First-principles data

According to r2SCAN+rVV10, a surface Cu atom (bonded to 9 Cu, and to 2 C of the adsorbate; 0.1 Å above the adsorbate-free surface's top heavy atom) beside the adsorbed product of the step RuCp2 → Ru(C5H5)* + C5H5* on pristine Cu(111) (surface coverage 1.14 nm⁻²) (remark: the product may have lower forms) has a shortest bond length Cu-Cu of 2.50 Å, a longest bond length Cu-Cu of 2.62 Å, a shortest bond length Cu-C (to the adsorbate) of 2.30 Å and a longest bond length Cu-C (to the adsorbate) of 2.36 Å.